According to r2SCAN, Sc₃Ni₃In [No. 63] has a unscreened plasma energy of free electrons of 3.16 eV, a least unscreened plasma energy over polarisations of 2.09 eV, a lowest plasmon of 13.35 eV, a plasmonic quality −ε1/ε2 at 633 nm of 0.05, a sunlight absorbed by an opaque piece of 41 % and a daylight through a 10 nm film of 25 %.
According to r2SCAN, CaSc₃Se₄ [No. 123] has an absorption of a small sphere in water (400 to 700 nm) of 19 μm²/μm³ and an absorption of a small sphere in water (700 to 1350 nm) of 25 μm²/μm³.
At the r2SCAN level, YAgZnGa2 [I-4m2] shows a resistivity times mean free path along worst axis of 15.8 ×10⁻¹⁶ Ω m².
According to r2SCAN, Y₂Co₄InGe₃ [No. 115] has a nearest neighbours (Co–Ge) of 2.34 Å, a nearest neighbours (Co–In) of 2.55 Å and a nearest neighbours (Y–Co) of 3.05 Å.
At the r2SCAN level, LaYAl₃ [No. 63] shows an electrons per atom (filled shells, La 5d) of 2.1, a band centre from the Fermi level (filled shells, La 5d) of -1.47 eV, an electrons per atom (filled shells, La 4f) of 0.1, a band centre from the Fermi level (filled shells, La 4f) of -1.26 eV, an electrons per atom (filled shells, Y 4d) of 1.9 and a band centre from the Fermi level (filled shells, Y 4d) of -1.31 eV.
At the r2SCAN+rVV10 level, Sc5MgSb6 [C2/m] shows an interband ε2 (0.5 eV) of 9.9, an interband ε2 (0.75 eV) of 20, an interband ε2 (1 eV) of 7.1, an interband ε2 (1.25 eV) of 19, an interband ε2 (1.5 eV) of 16 and an interband ε2 (2 eV) of 14.
According to r2SCAN, SrCo₂Sn₈ [No. 66] has a mean Bader charge (Sr) of 1.41 e, a mean Bader charge (Co) of -0.51 e and a mean Bader charge (Sn) of -0.05 e.
At the r2SCAN+rVV10 level, Rb2SmYSe4 [P2/m] shows an electron density of states mass of 1.3 m_e, an effective density of conduction states at 300 K of 3.5e+19 per cm³, a distance to the next conduction band of 0.00 eV, a hole mass of 0.73 m_e, a hole density of states mass of 1.4 m_e and an effective density of valence states at 300 K of 4.4e+19 per cm³.
According to r2SCAN+rVV10, ordered TaTe₁.₅Se₀.₅ [No. 187] has a shear modulus of 25.2 GPa, a Young's modulus of 62.3 GPa, a Poisson ratio of 0.24, a density of 8.69 g/cm³, a hydrostatic bulk modulus of 33.8 GPa and a universal anisotropy index of 2.8.
According to r2SCAN, LaNi₂Al₁₀ [No. 63] has a plasma frequency of 3.94 eV, a rms Fermi velocity of 4.48 ×10⁵ m/s, a resistivity times mean free path of 15.5 ×10⁻¹⁶ Ω m², a lowest plasma frequency of 3.44 eV, a highest plasma frequency of 4.29 eV and a resistivity times mean free path along best axis of 13.6 ×10⁻¹⁶ Ω m².
At the r2SCAN level, Tm₂OsB₆ [No. 55] shows an elastic constant (C11) of 515 GPa, an elastic constant (C12) of 69.4 GPa, an elastic constant (C13) of 105 GPa, an elastic constant (C22) of 524 GPa, an elastic constant (C23) of 95.4 GPa and an elastic constant (C33) of 468 GPa.
According to r2SCAN, V₄FePt₅ [No. 123] has a states at Fermi level with spin-orbit coupling of 0.56 per eV per atom and a cohesive energy with spin-orbit coupling of 5.45 eV/atom.
At the r2SCAN + SOC level, BaFe₂S₃ [No. 6] shows a magnetic anisotropy constant of 0.13 MJ/m³ and a magnetic anisotropy energy of 0.053 meV per magnetic atom.
According to r2SCAN, Ti4MoFe3 [P4/mmm] (remark: metallic, and in good metals electrons carry most of the heat) has a bulk over shear modulus of 2.37, a longitudinal sound speed of 6.63 km/s, a transverse sound speed of 3.45 km/s, a mean sound speed of 3.86 km/s, a Debye temperature of 483 K and a minimum lattice thermal conductivity of 1.3 W/(m K).
According to r2SCAN, Nb₃GaC₂ [No. 194] has an electrons per atom (filled shells, C 2p) of 3.2 and a band centre from the Fermi level (filled shells, C 2p) of -4.63 eV.
According to r2SCAN, Mg₇Rh₃ [No. 12] has a colour CIELAB (L*) of 79, a colour CIELAB (a*) of -3, a colour CIELAB (b*) of 4 and a colour CIELAB (C*) of 5.